DFT results

At the r2SCAN+rVV10 level, a film of cubic MgPd (110) on cubic ZnS (110) (remark: this method failed a lab check: work of separation) shows a work of separation of 1.15 J/m^2.

According to r2SCAN+rVV10, the Hf (0001)/TiSi (210) interface (remark: this method failed its lab check) has a work of separation of 3.44 J/m^2, a work of adhesion (capped at twice the metal surface energy) of 3.44 J/m^2 and a Young's contact angle of 54 °.

According to r2SCAN+rVV10, F-43m AlP(110) on C2/c Nb2O5(100) has a work of separation of 0.93 J/m^2, a d_min (film–substrate) of 1.71 Å and a dipole-induced potential shift at the interface of -0.11 eV.

According to r2SCAN+rVV10, the Ir (111)/RuB₂ (210) interface has a work of separation of 4.03 J/m^2, a work of adhesion (capped at twice the metal surface energy) of 4.03 J/m^2, a Young's contact angle of 67 ° and a metal–substrate distance of 1.39 Å.